Simulation summary

r2SCAN+rVV10 predicts that trigonal MgBr₂(0001)/trigonal Mg₃Sb₂(0001) has a W_sep of 0.201 J/m2, a smallest cross-interface atomic separation of 2.84 angstrom and an interface dipole of -0.250 eV.

r2SCAN+rVV10 with HSE06 band edges gives orthorhombic SrSnO₃(010)/orthorhombic CaSnO₃(010) a valence-band edge of the film above that of the substrate of 0.254 eV and a conduction-band edge of the film above that of the substrate of -0.381 eV.

r2SCAN+rVV10 predicts that 3C-Ag(111)/TiSi₂(010) (Fddd) has a W_sep of 2.27 J/m2, a smallest cross-interface atomic separation of 2.51 angstrom and a Φ(film) − Φ(substrate) of 0.0494 eV.

r2SCAN+rVV10 gives Pnma HfSi(210) on F-43m BN(100) a smallest cross-interface atomic separation of 1.97 angstrom and an interface dipole of -0.361 eV.

r²SCAN predicts that the (101) face of tetragonal RbScSiO₄ (space group I-4) has a surface formation energy of 0.72 J/m2.

r2SCAN+rVV10 gives hexagonal MoN(11-20)/β-DyH₂(111) a W_sep of 2.67 J/m2, a smallest cross-interface atomic separation of 1.86 angstrom and a Φ(film) − Φ(substrate) of 1.06 eV.

r2SCAN+rVV10 predicts that tetragonal BaO₂(110)/orthorhombic CaCl₂(100) has a W_sep of 0.350 J/m2, a smallest cross-interface atomic separation of 2.15 angstrom and an interface dipole of -2.17 eV.

r2SCAN+rVV10 with HSE06 band edges predicts that hexagonal ZnO(11-20)/cubic Rb₂Se(110) has a valence-band edge of the film above that of the substrate of -1.82 eV and a conduction-band edge of the film above that of the substrate of -1.93 eV.